DFT results

wurtzite aluminium nitride
functional: GW (G0W0 from PBEsol)
computed smallest valence-to-conduction band gap at the same k-point: 5.623 eV
observed: band gap = 6.2 eV (adamantine, 300 K)

pyrochlore yttrium hafnate (space group Fd-3m, no. 227), uniaxially strained by +2% along [001]
functional: DFT-HSE06
computed smallest valence-to-conduction band gap at the same k-point: 4.900 eV

GeSb2Se4, 2D form, -2% in-plane uniaxial strain perpendicular to the shortest lattice vector
functional: HSEsol
computed smallest valence-to-conduction band gap at the same k-point: 0.614 eV

Ca3GeS (space group Imma, no. 74), uniaxially strained by -3% along [010]
functional: HSE06@PBE
computed smallest valence-to-conduction band gap at the same k-point: 1.142 eV

Cl4CuSc (space group P2/m, no. 10), lattice fixed to that of CuInCl4
functional: HSEsol
computed smallest valence-to-conduction band gap at the same k-point: 2.157 eV

CuAu-ordered copper indium selenide
functional: PBE0
remark: doubtful: differences from other cells or methods may come from unequal k-meshes, smearings or other settings
computed smallest valence-to-conduction band gap at the same k-point: 1.337 eV
observed: CuInSe2 (I-42d): band gap = 1.0 eV

ordered Si0.5Ge0.5 (space group P-6m2, no. 187), 0.5 GPa
functional: DFT-PBE
remark: doubtful: the gap is so narrow that the bands may be crossed or inverted
computed smallest valence-to-conduction band gap at the same k-point: 0.191 eV

Zn2SSe (space group P3m1), +1% biaxial strain in the (0001) plane
functional: DFT-PBEsol
computed smallest valence-to-conduction band gap at the same k-point: 1.390 eV

W3MoSe8 (space group Pmm2)
functional: DFT (LDA)
computed smallest valence-to-conduction band gap at the same k-point: 1.221 eV

2H-zinc monosulfide, -1% equibiaxial strain in (0001)
functional: PBE0@PBE
computed smallest valence-to-conduction band gap at the same k-point: 4.142 eV
observed: unstrained ZnS (2H, P63mc): band gap = 3.91 eV (2 K, gap at Gamma)

ordered Ge0.25Si0.75O2 (space group C2, no. 5), -0.5% equibiaxial strain in (001)
functional: HSE06@PBE
computed smallest valence-to-conduction band gap at the same k-point: 6.592 eV

F6Mg2Sr (space group P-3m1, no. 164)
functional: DFT-PBEsol
computed smallest valence-to-conduction band gap at the same k-point: 6.383 eV

Se4SnZr (space group I-4, no. 82), +2% equibiaxial strain in (001)
functional: HSE06@PBE
computed smallest valence-to-conduction band gap at the same k-point: 2.140 eV

CsH4LiO5S (space group Cm, no. 8), -3% equibiaxial strain in (001)
functional: r2SCAN+rVV10
computed smallest valence-to-conduction band gap at the same k-point: 5.430 eV

ordered MgGe0.5Si0.5O3 (space group Cc, no. 9)
functional: DFT-PBEsol
computed smallest valence-to-conduction band gap at the same k-point: 3.429 eV

ordered Sn0.5Si1.5GeC (space group Cm, no. 8), -0.5% equibiaxial strain in (001)
functional: LAK
computed smallest valence-to-conduction band gap at the same k-point: 0.497 eV